Q: What does DFT-PBEsol give for BiLa₂O₂PPd₂ [P4mm, no. 99]?
A: The theoretical density is 8.301 g/cc, the average nearest-neighbor distance ⟨dNN⟩ is 2.414 angstrom, the a-axis length is 4.201 angstrom, the unit-cell edge length c is 8.645 angstrom and the average distance from the Bi site to its 4 nearest neighbors is 2.735 angstrom.

Task: estimate the DFT-r2SCAN result for InPdTi [Cmcm, no. 63].
Answer: theoretical density 8.586 g/cc, average nearest-neighbor distance ⟨dNN⟩ 2.771 angstrom, a-axis length 4.286 angstrom, cell length b 11.44 angstrom, unit-cell edge length c 4.246 angstrom and average distance from the Ti site to its 13 nearest neighbors 2.989 angstrom

Task: estimate the DFT-r2SCAN result for ordered Mg₀.₇₅Hg₀.₂₅Te [P-43m, no. 215].
Answer: theoretical density 4.758 g/cc, average nearest-neighbor distance ⟨dNN⟩ 2.804 angstrom, a-axis length 6.492 angstrom, average distance from Hg to its 4 nearest neighbors 2.855 angstrom and average distance from Mg to its 4 nearest neighbors 2.797 angstrom

Q: What does r²SCAN+rVV10 give for Se₂Te₂VW [P3m1, no. 156]?
A: The theoretical density is 7.770 g/cc, the average nearest-neighbor distance ⟨dNN⟩ is 2.583 angstrom, the a-axis length is 3.441 angstrom, the unit-cell edge length c is 13.50 angstrom and the average distance from the V site to its 6 nearest neighbors is 2.594 angstrom.